{"formula": "gaseous TaF5(AsH3)", "case": "name: (arsine)pentafluorotantalum", "xc": "binary-encounter-Bethe (BEB) theory on G0W0 levels//ωB97X-D3(BJ)", "remark": "not checked against measurements", "electron-impact TICS at 12 eV [Å²]": 0.00740, "electron-impact TICS at 15 eV [Å²]": 0.346, "electron-impact TICS at 20 eV [Å²]": 2.84, "electron-impact TICS at 30 eV [Å²]": 7.32, "electron-impact TICS at 50 eV [Å²]": 11.7, "electron-impact TICS at 70 eV [Å²]": 13.4}
{"formula": "gaseous GeCl3(OMe)", "case": "name: trichloro(methoxy)germane", "xc": "binary-encounter-Bethe (BEB) theory on G0W0 levels//ωB97X-D3(BJ)", "remark": "not checked against measurements", "electron-impact TICS at 12 eV [Å²]": 0.0296, "electron-impact TICS at 15 eV [Å²]": 1.77, "electron-impact TICS at 20 eV [Å²]": 5.79, "electron-impact TICS at 30 eV [Å²]": 11.5, "electron-impact TICS at 50 eV [Å²]": 16.2, "electron-impact TICS at 70 eV [Å²]": 17.2}
{"formula": "gaseous Ti(vinyl)Cl3", "case": "name: trichloro(vinyl)titanium", "xc": "binary-encounter-Bethe (BEB) theory on G0W0 levels//ωB97X-D3(BJ)", "remark": "not checked against measurements", "electron-impact TICS at 12 eV [Å²]": 0.251, "electron-impact TICS at 15 eV [Å²]": 2.64, "electron-impact TICS at 20 eV [Å²]": 7.18, "electron-impact TICS at 30 eV [Å²]": 13.2, "electron-impact TICS at 50 eV [Å²]": 17.9, "electron-impact TICS at 70 eV [Å²]": 18.7}
{"formula": "gaseous SnCl3(OAc)", "case": "name: (acetato)trichlorotin", "xc": "binary-encounter-Bethe (BEB) theory on G0W0 levels//ωB97X-D3(BJ)", "remark": "not checked against measurements", "electron-impact TICS at 12 eV [Å²]": 0.0447, "electron-impact TICS at 15 eV [Å²]": 2.17, "electron-impact TICS at 20 eV [Å²]": 6.74, "electron-impact TICS at 30 eV [Å²]": 13.5, "electron-impact TICS at 50 eV [Å²]": 19.1, "electron-impact TICS at 70 eV [Å²]": 20.4}
{"formula": "gaseous GeH3(SiH3)", "case": "name: (silyl)germane", "xc": "binary-encounter-Bethe (BEB) theory on G0W0 levels//ωB97X-D3(BJ)", "remark": "not checked against measurements", "electron-impact TICS at 12 eV [Å²]": 0.236, "electron-impact TICS at 15 eV [Å²]": 1.82, "electron-impact TICS at 20 eV [Å²]": 4.45, "electron-impact TICS at 30 eV [Å²]": 7.79, "electron-impact TICS at 50 eV [Å²]": 9.63, "electron-impact TICS at 70 eV [Å²]": 9.56}
{"formula": "gaseous Si(O)HMe", "case": "name: hydrido(methyl)oxosilicon", "xc": "binary-encounter-Bethe (BEB) theory on G0W0 levels//ωB97X-D3(BJ)", "remark": "not checked against measurements", "electron-impact TICS at 12 eV [Å²]": 0.173, "electron-impact TICS at 15 eV [Å²]": 0.935, "electron-impact TICS at 20 eV [Å²]": 2.80, "electron-impact TICS at 30 eV [Å²]": 5.51, "electron-impact TICS at 50 eV [Å²]": 7.74, "electron-impact TICS at 70 eV [Å²]": 8.23}
{"formula": "gaseous ZrF4(PMe3)", "case": "name: tetrafluoro(trimethylphosphine)zirconium", "xc": "binary-encounter-Bethe (BEB) theory on G0W0 levels//ωB97X-D3(BJ)", "remark": "not checked against measurements", "electron-impact TICS at 12 eV [Å²]": 0.253, "electron-impact TICS at 15 eV [Å²]": 1.18, "electron-impact TICS at 20 eV [Å²]": 5.49, "electron-impact TICS at 30 eV [Å²]": 12.3, "electron-impact TICS at 50 eV [Å²]": 18.5, "electron-impact TICS at 70 eV [Å²]": 20.5}
{"formula": "gaseous SiH2BrI", "case": "name: bromoiodosilane", "xc": "binary-encounter-Bethe (BEB) theory on G0W0 levels//ωB97X-D3(BJ)", "remark": "not checked against measurements", "electron-impact TICS at 12 eV [Å²]": 0.913, "electron-impact TICS at 15 eV [Å²]": 3.26, "electron-impact TICS at 20 eV [Å²]": 6.85, "electron-impact TICS at 30 eV [Å²]": 11.1, "electron-impact TICS at 50 eV [Å²]": 13.6, "electron-impact TICS at 70 eV [Å²]": 13.5}